{"formula": "wurtzite ZnO alloyed with Li and Sc at 8.33% and 8.33% of the cation sites, respectively", "case": "single-domain, fully relaxed Zn₄₀Li₄Sc₄O₄₈ supercell, one special quasi-random structure", "xc": "DFT-PBEsol", "remark": "the same calculation in r2SCAN+rVV10 missed its lab check", "d33 [pm/V]": 16.8, "d31 [pm/V]": -7.6, "d15 [pm/V]": -12.3, "d33,f (clamped film, along c) [pm/V]": 7.74}
{"formula": "polar Pca2₁ Hf₀.₅Zr₀.₅O₂ containing Ho on 6.25% of cation sites together with compensating O-site vacancies on 1.56% of O sites", "case": "σ = 0, Hf₁₅Zr₁₅Ho₂O₆₃ SQS (one configuration), monodomain, direction 1 = longest axis, direction 3 = +P defined from the fluorite structure", "xc": "DFT-HSE06", "remark": "not checked against measurements", "d33 [pm/V]": -1.5, "d31 [pm/V]": -3.3, "d32 [pm/V]": -2.1, "d15 [pm/V]": -3.4, "d24 [pm/V]": 6.4, "d33,f (clamped film, along c) [pm/V]": -3.08}